gas-phase reaction MoF5(NHMe) → MoF5 + NHMe by a collision-limit estimate on r2SCAN-D4//PBE0-D3(BJ) (remark: not checked against measurements) -> log10 of the upper limit to the high-pressure-limit rate constant (s⁻¹) at 200 °C -5.9, log10 of the upper limit to the high-pressure-limit rate constant (s⁻¹) at 300 °C -1.4, log10 of the upper limit to the high-pressure-limit rate constant (s⁻¹) at 400 °C 1.7
gas-phase reaction ZrH(OMe)3 → ZrH(OMe)2 + OMe by a collision-limit estimate on PBE0-D3(BJ) (remark: not checked against measurements) -> log10 of the upper limit to the high-pressure-limit rate constant (s⁻¹) at 200 °C -33.3, log10 of the upper limit to the high-pressure-limit rate constant (s⁻¹) at 300 °C -24.1, log10 of the upper limit to the high-pressure-limit rate constant (s⁻¹) at 400 °C -17.6
gas-phase reaction ReI4 → ReI3 + I by a collision-limit estimate on PBE0-D3(BJ) (remark: not checked against measurements; a ground state's spin is unsure) -> log10 of the upper limit to the high-pressure-limit rate constant (s⁻¹) at 200 °C -5.6, log10 of the upper limit to the high-pressure-limit rate constant (s⁻¹) at 300 °C -1.6, log10 of the upper limit to the high-pressure-limit rate constant (s⁻¹) at 400 °C 1.2
the gas-phase reaction Ir(MeCp)(cod) → Ir(MeCp) + cod, cod: 1,5-cyclooctadiene by a collision-limit estimate on PBE0-D3(BJ) (remark: not checked against measurements) -> log10 of the upper limit to the high-pressure-limit rate constant (s⁻¹) at 200 °C -33.7, log10 of the upper limit to the high-pressure-limit rate constant (s⁻¹) at 300 °C -24.1, log10 of the upper limit to the high-pressure-limit rate constant (s⁻¹) at 400 °C -17.3
gas-phase reaction PH2(SMe) → PH2 + SMe by a collision-limit estimate on ωB97M-V//PBE0-D3(BJ) (remark: not checked against measurements) -> log10 of the upper limit to the high-pressure-limit rate constant (s⁻¹) at 200 °C -11.7, log10 of the upper limit to the high-pressure-limit rate constant (s⁻¹) at 300 °C -6.6, log10 of the upper limit to the high-pressure-limit rate constant (s⁻¹) at 400 °C -2.9
gas-phase reaction Cr(CO)5(PEt3) → Cr(CO)4(PEt3) + CO by a collision-limit estimate on ωB97M-V//PBE0-D3(BJ) (remark: not checked against measurements) -> log10 of the upper limit to the high-pressure-limit rate constant (s⁻¹) at 200 °C 0.3, log10 of the upper limit to the high-pressure-limit rate constant (s⁻¹) at 300 °C 3.5, log10 of the upper limit to the high-pressure-limit rate constant (s⁻¹) at 400 °C 5.7
gas-phase reaction [ZnMe(OtBu)]2 → 2 ZnMe(OtBu) by a collision-limit estimate on PBE0-D3(BJ) (remark: not checked against measurements) -> log10 of the upper limit to the high-pressure-limit rate constant (s⁻¹) at 200 °C 2.6, log10 of the upper limit to the high-pressure-limit rate constant (s⁻¹) at 300 °C 5.6, log10 of the upper limit to the high-pressure-limit rate constant (s⁻¹) at 400 °C 7.7
gas-phase reaction Rh(EtCp)(chd) → Rh(EtCp) + chd, chd: 1,3-cyclohexadiene by a collision-limit estimate on r2SCAN-D4//PBE0-D3(BJ) (remark: not checked against measurements) -> log10 of the upper limit to the high-pressure-limit rate constant (s⁻¹) at 200 °C -17.7, log10 of the upper limit to the high-pressure-limit rate constant (s⁻¹) at 300 °C -10.9, log10 of the upper limit to the high-pressure-limit rate constant (s⁻¹) at 400 °C -6.1
the gas-phase reaction Al(OSiMe3)3 → Al(OSiMe3)2 + OSiMe3 by a collision-limit estimate on CCSD(T)//PBE0-D3(BJ) (remark: not checked against measurements) -> log10 of the upper limit to the high-pressure-limit rate constant (s⁻¹) at 200 °C -42.5, log10 of the upper limit to the high-pressure-limit rate constant (s⁻¹) at 300 °C -31.5, log10 of the upper limit to the high-pressure-limit rate constant (s⁻¹) at 400 °C -23.7
gas-phase reaction [AgMe]2 → 2 AgMe by a collision-limit estimate on ωB97M(2)//PBE0-D3(BJ) (remark: not checked against measurements) -> log10 of the upper limit to the high-pressure-limit rate constant (s⁻¹) at 200 °C 6.3, log10 of the upper limit to the high-pressure-limit rate constant (s⁻¹) at 300 °C 7.9, log10 of the upper limit to the high-pressure-limit rate constant (s⁻¹) at 400 °C 9.1
gas-phase reaction [Zr(NCO)4]2 → 2 Zr(NCO)4 by a collision-limit estimate on ωB97M(2)//PBE0-D3(BJ) (remark: not checked against measurements) -> log10 of the upper limit to the high-pressure-limit rate constant (s⁻¹) at 200 °C 6.2, log10 of the upper limit to the high-pressure-limit rate constant (s⁻¹) at 300 °C 8.3, log10 of the upper limit to the high-pressure-limit rate constant (s⁻¹) at 400 °C 9.9
gas-phase reaction [InCl2(SMe)]2 → 2 InCl2(SMe) by a collision-limit estimate on r2SCAN-D4//PBE0-D3(BJ) (remark: not checked against measurements) -> log10 of the upper limit to the high-pressure-limit rate constant (s⁻¹) at 200 °C 1.1, log10 of the upper limit to the high-pressure-limit rate constant (s⁻¹) at 300 °C 4.4, log10 of the upper limit to the high-pressure-limit rate constant (s⁻¹) at 400 °C 6.7